Formula; Space group; Case; Method; Mean distance to the nearest neighbour [Å]; Distance between the film's outermost nuclei [Å]; Shortest distance between two atoms [Å]
(0001)-oriented Fe₃Re surface; No. 194; 8.1 Å thick; DFT (PBE); 2.464; 6.098; 2.438
(112̄0)-oriented TiInAs₂ surface; No. 156; 6.3 Å thick; DFT (PBE); 2.552; 4.837; 2.506
(001)-oriented MoNb₂Si₆ surface; No. 21; 19.6 Å thick; r2SCAN meta-GGA; 2.550; 17.43; 2.526
(010)-oriented PtCoGeSi surface; No. 26; 6.0 Å thick; DFT (PBEsol); 2.298; 4.559; 2.257